Simulation summary

## iron (Fe) [No. 166], (0001) facet, 7.7 Å thick film
LDA results
remark: doubtful: it includes the strain energy of another functional's geometry
surface energy: 3.4 J m⁻²
measured: Fe (Im-3m): mean surface energy = 1.95 J/m²

## Rb2PdI6 [I4/m]
SevenNet-0 (machine-learned potential) results
remark: doubtful; without LO-TO splitting
highest phonon wavenumber at q = 0 (without LO–TO splitting): 140 cm^-1

## Mg2Ir5CuB2 [No. 127], Zn replacing Ir (ZnIr) (4-fold site), site fraction 1/20
r²SCAN results
remark: doubtful
D(E) averaged from about 0.4 eV below to about 0.4 eV above E_F: 0.374 states/eV per atom

## Ba2RuN2 [No. 139], neutral N vacancy defect (VN), 25-atom simulation cell, with respect to the elemental phases
PET-OMat-S (machine-learned potential) results
formation energy: 2.9 eV

## AgCd2GaSe4 [No. 121]
PBEsol results
lowest optical-branch frequency at the BZ center (negative for an imaginary mode): 32.80 cm^-1

## Ti3B4 (010) surface [No. 71], 8.1 Å thick film
PET-OMAD-S (machine-learned potential) results
surface energy: 3.6 J m⁻²

## SrPb2Br6 [No. 12]
DD-r2SCANH results
computed band gap: 4.3 eV

## Pd14CuBi [No. 38], neutral Pd vacancy defect (VPd) (site 5 of 7), 32-atom simulation cell, with respect to the elemental phases
PBEsol results
formation energy: 1.5 eV